| Compound | Space group | Functional | Result |
|---|---|---|---|
| LaZn3As3 | Pnma | r2SCAN | magnetic moment per atom 0.00 Bohr magnetons per atom |
| ilmenite-type ZnGeO3 | - | r2SCAN | mass density 6.26 g/cm³; E_hull (compound itself excluded from the hull) 16 meV/atom; cohesive energy 4.53 eV atom⁻¹ |
| C3 Nb1 Zr2 | Pnma | phonons alone in r²SCAN, at 300 K | electronic mean free path ℓ at T = 300 K calculated with r²SCAN 5.0 nm |
| C1 N2 Zn1 | I-42d | a fit to the RPA's screening (on r²SCAN's bands) | screening parameter 1.34 Å⁻¹ |
| Cr1 O4 Ti1 | I41/amd | r²SCAN+U | average volume per atom 8.9 Å³ per atom |
| Ca1 Ga2 Ge2 O8 | P-1 | HSE06 | calculated VBM–CBM gap 5.13 eV |
| Al3 Ho2 Si2 | C2/m | r2SCAN | incompressibility 95 GPa |
| Cu4 S3 Tl1 | P4/mmm | r2SCAN | magnetic moment per atom 0.00 Bohr magnetons per atom |